DFT results

## OH-terminated SiO2(101) (α-cristobalite, single silanols, 4.9 OH nm⁻²), etch step (*O)3SiH + HF(g) + H2O(g) → (*O)2SiHF + *OH + H2O(g) (HF breaking the Si-O back bond, with H2O as the proton's relay), 1.63 nm² cell
r2SCAN+rVV10 results
ZPE correction to the activation energy from the adsorbed state: -0.05 eV
ZPE correction to E_TS (referenced to the separated reactants): 0.14 eV
ZPE contribution to E_coads of both molecules before reaction: 0.19 eV
change in zero-point energy from isolated reactants to isolated products: 0.10 eV

## Cl-terminated Si(100)-(2×1), one Cl per dimer atom, etch step (*Ge)(*Si)SiCl2 + Cl2(g) → (*Si)SiCl3 + *GeCl (Cl2 breaking the Si-Ge back bond; once the site has reacted with 1 Cl2; Ge in place of one of the site's Si neighbours), 1.18 nm² cell
r2SCAN+rVV10 results
remark: includes the strain of a crowded layer
zero-point correction to the activation barrier from the adsorbed state: -0.01 eV
ZPE(TS) − ZPE(separated reactants): 0.02 eV
ZPE correction to the adsorption energy before reaction: 0.02 eV
reaction ZPE change, ΔZPE_rxn (product minus separated reactants): 0.05 eV